Calculated properties

Within PBEsol, the Ni-Cu-Al compound NiCuAl<sub>2</sub> (P4/mmm) (+1% biaxial strain in the (100) plane, other dimensions held) is found to have a mean nearest-neighbour (NN) spacing of 2.512 Å, a shortest Cu–neighbor distance in the first coordination shell of 2.574 Å and a longest Cu–X distance (X = first-shell neighbor) of 2.973 Å.
A 2D form of TlInNb<sub>2</sub>S<sub>4</sub>Se<sub>4</sub> was studied in PBE, where its mean nearest-neighbour (NN) spacing equals 2.500 Å, its thickness between the outermost atoms equals 3.145 Å, its unit-cell edge length a equals 7.411 Å, its lattice parameter b equals 13.93 Å and its Tl-site bond length averaged over the 6 nearest neighbours equals 2.990 Å.
Within PBE+D3(BJ), I-AuBr (+2% biaxial strain in the (110) plane, other dimensions held) is found to have a mean nearest-neighbour (NN) spacing of 2.437 Å, a shortest Br–neighbor distance in the first coordination shell of 2.437 Å and a longest Br–X distance (X = first-shell neighbor) of 2.437 Å.
the titanium germanide TiGe (F-43m) (on the lattice of SnGe) was studied in PBE, where its mean nearest-neighbour (NN) spacing equals 2.687 Å and its Ti-site bond length averaged over the 4 nearest neighbours equals 2.687 Å.